Calculations on the (101) face of K₂TiF₅ [Pnma] (2 K termination above KF₂, from the bulk band edges) with DFT-HSE06 yield an E_vac − E_CBM of 0.28 eV. With DFT-HSE06, we obtain for the (100) face of ordered Sn₀.₅Si₀.₅F₃ [Fm-3m] (F termination above SnSiF₄, from the bulk band edges) an E_vac − E_CBM of 2.78 eV. With DFT-HSE06, we obtain for the (20-1) surface of Sr9Cu2Zn4O14 [C2/m] (ending in half a plane of Sr over SrZn, from the bulk band edges) an E_vac − E_CBM of 0.33 eV. With DFT-HSE06, we obtain for the (100) face of rubidium tetrathiotungstate (Rb₂WS₄) [Pnma] (RbS₂ termination above S, half a layer of W and Rb, from the bulk band edges) an E_vac − E_CBM of 3.46 eV. With r2SCAN+rVV10, we obtain for the (001) face of niobium tetrachloride (NbCl₄) [C2/m] (2 Cl termination above Cl, from the bulk band edges) an E_vac − E_CBM of 5.57 eV. Calculations on the (010) face of C₁₈H₂₈Cl₄N₄O₁₀S₂Zn [P-1] (2 H (out of 3 H) termination above H (out of 3 H) and H, from the bulk band edges) with DFT-HSE06 yield an E_vac − E_CBM of 2.05 eV. Calculations on the (100) face of sinhalite (MgAlBO₄) (Mg termination above 2 O, from the bulk band edges) with DFT-HSE06 yield an E_vac − E_CBM of -1.80 eV. With r2SCAN+rVV10, we obtain for the (110) face of Ag₂GaAlSe₄ [I-4] (Se termination above AgGa, from the bulk band edges) an E_vac − E_CBM of 4.51 eV. Calculations on the (100) surface of BeTe [F-43m] (ending in half a plane of Be over Te, from the bulk band edges) with DFT-HSE06 yield an E_vac − E_CBM of 2.73 eV. With DFT-HSE06, we obtain for the (100) face of SrMgB₂O₅ [P2₁/c] (O termination above O and MgB, from the bulk band edges) an E_vac − E_CBM of 0.69 eV. Calculations on the (101) face of Li₂SnS₃ [C2/c] (Li₂SnS₃ termination above Li₂SnS₃, from the bulk band edges) with DFT-r2SCAN yield an E_vac − E_CBM of 4.28 eV. Calculations on the (001) face of ordered AlAs₀.₅P₀.₅ [I-42d] (half a layer of Al termination above AsP, from the bulk band edges) with DFT-r2SCAN yield an E_vac − E_CBM of 3.81 eV. Calculations on the (001) face of silver thioarsenate (Ag₃AsS₄) [I-42m] (half a layer of Ag termination above 2 S, from the bulk band edges) with DFT-r2SCAN yield an E_vac − E_CBM of 4.66 eV. With DFT-HSE06, we obtain for the (010) surface of LuMoO4 [C2/c] (ending in 2 O over Lu, from the bulk band edges) an E_vac − E_CBM of 4.65 eV. Calculations on the (100) surface of Ag2HgGeTe2Se2 [C2] (ending in Ag over Te, from the bulk band edges) with DFT-HSE06 yield an E_vac − E_CBM of 4.56 eV. With DFT-HSE06, we obtain for the (010) surface of SrAl2Te2Se2 [Cccm] (ending in half a plane of Sr over Te, from the bulk band edges) an E_vac − E_CBM of 1.79 eV. With r2SCAN+U, we obtain for the (001) surface of K3FeO4 [Pnma] (ending in K2O over O, from the bulk band edges) an E_vac − E_CBM of 2.26 eV. With DFT-r2SCAN, we obtain for the (11-2) face of Y₅Ru₂O₁₂ [C2/m] (O termination above RuO₄, from the bulk band edges) an E_vac − E_CBM of 4.40 eV. Calculations on the (011) face of titanium(III) oxide (Ti₂O₃) [Immm] (O termination above Ti, O and Ti, from the bulk band edges) with r2SCAN+U yield an E_vac − E_CBM of 2.89 eV. Calculations on the (10-11) face of LuNb₆Cl₁₈ [R-3] (Cl termination above Lu, from the bulk band edges) with r2SCAN+rVV10 yield an E_vac − E_CBM of 5.41 eV. With DFT-HSE06, we obtain for the (11-20) surface of Rb3Sc2Cl9 [R-3c] (ending in Rb2Cl2 over RbCl, from the bulk band edges) an E_vac − E_CBM of 1.93 eV. With r2SCAN+rVV10, we obtain for the (010) face of rubidium trisulfide (Rb₂S₃) [Cmc2₁] (S termination above 2 S, from the bulk band edges) an E_vac − E_CBM of 3.15 eV. With DFT-HSE06, we obtain for the (10-1) face of BaLaBS₄ [P2₁/m] (La termination above 2 S, from the bulk band edges) an E_vac − E_CBM of 1.65 eV. With DFT-r2SCAN, we obtain for the (01-11) face of La₆Ti₃S₁₄ [P3] (half a layer of LaS termination above LaS and S, from the bulk band edges) an E_vac − E_CBM of 2.89 eV.